r²SCAN+rVV10 with HSE06 band edges gives rhombohedral strontium nitride bromide (10-14) on a tetragonal bismuth oxyselenide (103) substrate a valence offset (film less substrate) of -0.812 eV and a conduction offset (film less substrate) of 1.12 eV.
HSE06 + SOC gives the gallium nitride/In0.1875Al0.625Ga0.1875N heterojunction, coherently strained to (10−10)-oriented GaN (remark: this method failed a lab check: barrier for holes) a hole barrier from the first layer into the second of 0.281 eV.